ordered MgHf<sub>0.5</sub>Ti<sub>0.5</sub>N<sub>2</sub> (C2/c)
functional: an optimally tuned hybrid (PBE-based, with a spin-orbit correction)
computed difference between the minimum direct gap and the fundamental gap with the optimally tuned hybrid functional: 0.00 eV

monoclinic digallium trisulfide
functional: HSEsol
formation energy: -0.80 eV/atom
lab value: formation enthalpy = -516.3 kJ/mol, or -1.07 eV/atom (298 K)

ReRh (Pmma)
functional: r²SCAN
spin polarization P of the electric current (P < 0 for minority spin): 0.00 %
minimum plasma frequency over all directions: 4.28 eV
largest plasma energy ħω_p along any direction: 7.06 eV
resistivity scaling figure of merit ρ<sub>0</sub> × λ: 8.6 10⁻¹⁶ Ω m²
ρλ figure of merit along the optimum axis: 6.1 10⁻¹⁶ Ω m²
ρλ figure of merit along the least favorable axis: 15.1 10⁻¹⁶ Ω m²

ordered Ge<sub>0.5</sub>Si<sub>0.5</sub>O<sub>2</sub> (I-4)
functional: r²SCAN
remark: with most of the surface rearranged
elongation of the Wulff shape: 1.34
flatness of the equilibrium crystal habit: 1
weighted surface energy γ̄ (Wulff shape): 1.35 J m-2
energy of formation for a particle 5 nanometres in size: -2.201 eV/atom

Sc4Ti3WN8 (Pmmn)
functional: r²SCAN
B<sub>0</sub>: 268 GPa

AgVMoTeO8 (P2/c)
functional: r²SCAN
ρ: 5.20 g/cc
formation energy with respect to competing phases: 22 meV per atom
atomisation energy per atom: 4.89 eV/atom

TiV<sub>2</sub>Tc<sub>2</sub> (I4/mmm), (1 0 2) surface plane
functional: r²SCAN
vacuum work function: 4.10 eV

CaMg<sub>4</sub>Te<sub>5</sub> (R-3m)
functional: r2SCAN+rVV10
B<sub>0</sub>: 49 GPa

cesium hexafluorovanadate(V) (R-3)
functional: r²SCAN
volume: 17.0 A^3/atom

HgSc2Se4 (Fd-3m)
functional: r²SCAN
volume: 25.8 A^3/atom

ZnHfTe (P4/nmm)
functional: PBEsol
net magnetic moment μ: 0.00 Bohr magnetons per atom

Hf<sub>3</sub>InB<sub>5</sub> (P-6m2)
functional: r²SCAN
G: 113 GPa
Young's modulus E: 282 GPa

Li<sub>2</sub>PdZn (F-43m)
functional: r²SCAN
formation energy: -0.42 eV/atom

Na<sub>2</sub>CaTaAs<sub>3</sub> (Pnma)
functional: r²SCAN
formation energy: -0.74 eV/atom

Mg<sub>8</sub>AlTe<sub>6</sub>Se<sub>3</sub> (P1)
functional: HSEsol
computed bandgap energy: 1.20 eV

Mn<sub>3</sub>Fe (Pmmm), (0 1 2) surface plane
functional: r²SCAN
surface energy per unit area: 1.92 J m-2

LiBiIn<sub>4</sub>Al<sub>4</sub>F<sub>30</sub> (P-1)
functional: HSE06
computed bandgap energy: 3.96 eV

CoNi<sub>2</sub>Bi<sub>2</sub>S<sub>2</sub> (C2/m)
functional: r2SCAN+rVV10
G: 27 GPa
Young's modulus E: 72 GPa

fluorite-type platinum dialuminide
functional: r²SCAN
B<sub>0</sub>: 143 GPa

Li<sub>2</sub>Ba<sub>3</sub>Cu<sub>2</sub>MgGe<sub>2</sub>SiS<sub>12</sub> (P1), point defect P<sub>S</sub>
functional: the study of a defect (r2SCAN, along one configuration coordinate)
Huang–Rhys parameter S of the defect center: 7.9

Ag<sub>3</sub>TaTe<sub>2</sub>Se<sub>2</sub> (F-43m), (1 0 0) surface plane
functional: r2SCAN+rVV10
surface energy per unit area: 0.38 J m-2

CaZr(AsO4)2 (I-4m2)
functional: r2SCAN+U, scaled to measurement
r2SCAN+U-derived photon energy of Mn(II) emission: 2.39 eV

Fe2GeB2 (Cmmm)
functional: r²SCAN
net magnetic moment μ: 0.65 Bohr magnetons per atom

Ti5GeC2N2 (R-3m)
functional: r²SCAN
net magnetic moment μ: 0.00 Bohr magnetons per atom